In experiments on ZnTe (F-43m), the cohesive energy is 109 kcal/mol, or 2.36 eV per atom (ZnS type, atomization enthalpy at 298 K, thermochemical cycle). AFQMC predicts that ZnTe in F-43m has a cohesive energy of 2.465 eV atom⁻¹.
AFQMC predicts that PbSnS2 in Amm2 has a cohesive energy of 3.731 eV atom⁻¹.
AFQMC predicts that tetragonal Na2GaAlO4 in I-4 has a cohesive energy of 4.942 eV atom⁻¹.
AFQMC predicts that rhombohedral CsLiH2 in R3m has a cohesive energy of 1.881 eV atom⁻¹.
AFQMC predicts that Rb3KH4 in Cmmm has a cohesive energy of 1.849 eV atom⁻¹.
AFQMC gives BeMg2O3 in Imm2 a cohesive energy of 5.349 eV atom⁻¹.
AFQMC predicts that hexagonal RbBaCO3F in P-6m2 has a cohesive energy of 5.319 eV atom⁻¹.